Simulation summary

UPtCu4 [F-43m] by GGA-PBEsol -> formation energy -0.13 eV/atom
Mg2GeO4 [Imma] by optB88-vdW -> calculated band gap 3.26 eV; vs measured: Mg2GeO4 (spinel, Fd-3m): optical gap 5.1 eV (film, spectroscopic ellipsometry)
Zr3Ge4 [Cmcm], (100) in-plane biaxial strain of -1% by r²SCAN -> longest distance from Ge to its first shell of neighbours 2.986 Å, strain normal to the (100) plane 0.828 %
Cu3Pb3Se5Te [P3m1] by HSE -> density of states within about 0.4 eV of the Fermi level 0.431 states/eV per atom
Ca2AlBiO6 [Fm-3m] by HSE -> density 5.721 g/cm³, mean distance to the nearest neighbour 2.072 Å, lattice constant a 7.821 Å, mean distance from the Ca site to its 12 nearest neighbours 2.766 Å
Eu2BiSb2 [Immm] by GGA-PBEsol -> volume 29.7 Å³/atom
Pb2YSbO6 [Fm-3m], in the Ba2YSbO6 lattice by GGA-PBEsol -> onset of strong absorption (10 per μm) 3.248 eV, reflectance at 589 nm 22.29 %, refractive index at 589 nm 2.789, extinction coefficient at 589 nm 0.000, refractive index at 193 nm 1.530, extinction coefficient at 193 nm 1.645
CaCoSb2 [P4/nmm], P = 8 GPa by r²SCAN -> density of states within about 0.2 eV of the Fermi level 0.499 states/eV per atom, spin polarisation near the Fermi level -2.47 %, largest spin moment on one atom 0.841 μB, orbital moment of the most magnetic element 0.041 μB
In3BP3As [Amm2] by r²SCAN -> lattice constant a 3.994 Å, lattice constant b 7.949 Å, lattice constant c 11.35 Å, density 4.820 g/cm³, mean distance to the nearest neighbour 2.310 Å
Li2CuCl3 [I4/mmm] by HSE -> calculated band gap 3.11 eV
In3Cu2Co2Sb3 [P3m1] by PET-OMat-S (machine-learned potential) -> shear modulus (Hill average) 27.96 GPa, Young's modulus (Hill average) 74.36 GPa, elastic constant C11 109.6 GPa, elastic constant C12 62.47 GPa, elastic constant C13 56.21 GPa, elastic constant C33 90.31 GPa
YCuF6 [R-3] by GGA-PBEsol -> bulk modulus 19 GPa
KUF6 [R-3] by PBEsol+SOC -> largest spin moment on one atom 0.840 μB, largest orbital moment on one atom, in size 0.978 μB
Co5RuCu [I4mm] by r²SCAN (remark: doubtful: it includes the strain energy of another functional's geometry) -> formation energy 0.14 eV/atom
HfTiO4 [Pm], on the lattice of HfZrO4 by HSE (remark: doubtful) -> mean electron effective mass 1.98 m_e
Mo3Pd [Pm-3n] by r²SCAN -> volume 15.4 Å³/atom